Formula & Space group & System & expt. & Method & Remark & E$_{vac}$ − E$_{CBM}$ [eV] \\
\hline
MgSn$_2$O$_3$ & Cmme & two-dimensional structure, 2 monolayers & - & r2SCAN+D3(BJ) & - & 3.65 \\
2H-SiC & P6$_3$mc & (10$\bar{1}$0)-oriented surface, H-terminated 13.4 Å slab & - & HSE06@PBE & - & 1.93 \\
SnZnSSe & R3m & two-dimensional structure, 3 monolayers & - & MS2 & doubtful & 4.00 \\
InN & - & (11$\bar{2}$0)-oriented surface, slab thickness = 5.4 Å & InN (P63mc): electron affinity = 5.8 eV (approximate value) & r²SCAN & - & 4.76 \\